With r2SCAN+rVV10, we obtain for the band of the skeletal bend at N bonded to two C and Si (mixed with the skeletal bend at Si bonded to two C, N and O; one mode per cell) at the reacting site after the step O-H* + SiMe3(NMe2) → O-SiMe2(NMe2)* + CH4 on SiO2 (amorphous, surface OH: 4.1 nm⁻²) (simulation cell of 1.5 nm²) (remark: not checked against measurements; one small patch, and a learned potential made the glass; noisy force constants; the product may have lower forms; less sure, as it couples to atoms that were held) an infrared intensity (per cell, field normal to the surface) of 7.4 km/mol.

With DFT-HSE06, we obtain for a substitutional magnesium impurity at the silicon site in orthorhombic disilicon dinitride oxide [Cmc21, no. 36] (chemical potentials referenced to the elemental phases) (remark: not checked against measurements) a formation energy with Fermi level in mid gap of 2.65 eV, a most stable charge with Fermi level in mid gap of -2 e, a formation energy with Fermi level at valence band top (charge +2) of 5.09 eV, a formation energy with Fermi level at valence band top (charge 0) of 6.23 eV, a formation energy with Fermi level at valence band top (charge -1) of 7.41 eV and a formation energy with Fermi level at valence band top (charge -2) of 9.25 eV.

With DFT-HSE06, we obtain for a pair made of interstitial hydrogen and a substitutional nitrogen impurity at the oxygen site in anatase titanium dioxide (charge +1, spin 1/2, about Cs symmetry, nucleus: O with 3 Ti at 1.93 to 1.98 Å, 3.09 Å from the atom with the most spin) (remark: this charge is never the stable one) an isotropic ¹⁷O hyperfine coupling a of -1.67 MHz, an axial ¹⁷O hyperfine coupling b (A∥ = a + 2b) of -1.41 MHz, a quadrupole coupling eQVzz/h of ¹⁷O of 1.14 MHz, a field-gradient asymmetry η of 0.88, a net spin on the atom (in its Voronoi cell) of 0.007 electrons and a net p spin on the atom (in its PAW sphere) of 0.006 electrons.

Calculations on interstitial silicon in CuAu-I Ga0.5Al0.5As (alloy with an ordered atomic arrangement) with DFT-HSE06 (remark: a further charge may be stable; a charge may not be stable; a lower state may be missing; the guest may have taken a host atom's site; this method missed its lab check) yield a highest stable charge of 4 e.

With transition-state theory on r2SCAN+rVV10, we obtain for bis(ethylcyclopentadienyl)ruthenium adsorbed on a full inhibitor layer of benzenethiol (bound by PhSH → C6H5S* + ½ H2; 5.4 per nm²) on clean copper (111) surface (at a gas pressure of 10 Pa, in a 1.48 nm² simulation cell) (remark: not checked against measurements; with estimated vibrations) a log10 of the equilibrium fractional coverage by the intact molecule, ignoring reactions (250 °C) of -9.3.

With DFT-HSE06, we obtain for monoclinic molybdenum ditelluride [P21/m, no. 11] (r2SCAN-relaxed structure, b < a < c) (remark: without dispersion, so weakly bound layers or chains may lie too far apart; its Fermi surface is small, so slight doping could change this greatly) a product ρλ of resistivity and mean free path (constant mean free path, from the conductivity's mean over directions) of 204 ×10⁻¹⁶ Ω m².

Calculations on TaCl5 adsorption on OH- and H-covered Si(100)-2×1, one OH and one H per dimer, all OH on the same side of the row (molecular adsorbate, areal density 0.85 nm⁻²) with r2SCAN+rVV10 yield a net Bader charge on the adsorbate of -0.12 e and a vacuum level shift on adsorption of 0.70 eV.

Calculations on gaseous AsFBr (name: bromofluoroarsenic) with B2GP-PLYP-D3(BJ)//ωB97X-D3(BJ) (remark: not checked against measurements) yield a vertical ionization energy of 8.75 eV, an adiabatic ionization energy of 8.64 eV and a vertical electron affinity of 1.27 eV.